DFT results

formula & symmetry & method & c$_{v}$ at 298 K [J/g·K] \\
\hline
Fe(NH$_{3}$)$_{2}$C$_{2}$O$_{4}$ & C2/c & r2SCAN+U+rVV10 & 1.04 \\
PbF$_{4}$ & I4/mmm & r2SCAN+rVV10 & 0.380 \\